DFT results

crystal & space group & method & bulk modulus K [GPa] \\
\hline
magnesium indium nitride (Mg4In2N) & I4_1/amd & r²SCAN+rVV10 & 68 \\